DFT results

formula, symmetry, system, method, remark, result, observed
YZr3N4, "Pm-3m, no. 221", "neutral point defect V_Y, 32-atom simulation cell", r2SCAN, -, average outward breathing displacement of the defect's nearest neighbours 0.024 Å; greatest distance moved by any host atom 0.086 Å, -
Ba5AuAg4, "P4/mmm, no. 123", "(110)-oriented surface, t_film = 5.6 Å", r2SCAN+rVV10, -, surface formation energy 0.53 J/m^2, -
Mo2RhNi, "Pmmm, no. 47", "(110)-oriented surface, t_film = 6.6 Å", LDA, -, work function φ 5.24 eV, -
HfTi5AlC3, "R3m, no. 160", "point defect Nb_Hf, 1 of 4 replaced", PBEsol, -, electronic density of states near the Fermi level (within about 0.4 eV) 0.513 states/eV per atom, -
kyanite (Al2SiO5), -, "point defect Hg_Al (site 2 of 4), 1 of 8 replaced", LDA, -, calculated largest energy gap near the Fermi level 3.654 eV; calculated occupied-unoccupied gap 0.093 eV, "undoped Al2SiO5 (kyanite, P-1): band gap = 9.4 eV (300 K, normal-incidence specular reflectance)"
PdNiSb, F-43m, "Ge substituting for Sb, 1 in 8", PET-MAD-S 1.6 (machine-learned potential), -, ΔE_sub 0.47 eV, -
Co2PtNi2, "I4/mmm, no. 139", -, r2SCAN+rVV10, -, total magnetic moment per atom 1.11 μB per atom, -
PbSn2S2Se, "Cmc2_1, no. 36", "(110)-oriented surface, t_film = 17.0 Å", LDA, "doubtful: the cells may differ in a second way, such as a distortion that only some of them made, so their differences needn't come from the stated change", ionization potential (IP) 4.93 eV, -
Y2Sb, I4/mmm, -, PBEsol, -, bulk modulus K 68 GPa, -
Mg2CdO3, "Cc, no. 9", "(010)-oriented surface, t_film = 15.1 Å", PBEsol, -, surface formation energy 1.16 J/m^2, -
TlCdInBr6, P312, "(11-20) surface, 7.0 Å film", HISS, -, electron affinity (EA) 3.74 eV, -
CoC4N2H4Cl2, -, "point defect Si_C in a sheet, 1 of 8 replaced", HSE06, "doubtful: the run may have ended in a false, metastable or unconverged electronic or spin state", ionization potential (IP) 6.40 eV, -
AgCu5, "Cmmm, no. 65", "(010)-oriented surface, t_film = 5.5 Å", r2SCAN, -, work function φ 4.57 eV, -
Ba2Ir2S3O, Pm, -, LAK, -, electronic density of states near the Fermi level (within about 0.4 eV) 0.399 states/eV per atom, -
FeIr3Ga2, "P4/mmm, no. 123", "(101)-oriented surface, t_film = 5.7 Å", PBEsol+DMFT, -, largest long-lived d-shell local moment in the paramagnetic state 2.775 μ_B; largest equal-time local magnetic moment of any d shell 2.945 μ_B, -
WCoGe, "P31m, no. 157", -, optB88-vdW, -, electronic density of states near the Fermi level (within about 0.4 eV) 1.036 states/eV per atom; electron spin polarization in an energy window around EF -12.61 %; maximum site-projected spin moment 0.621 μ_B, -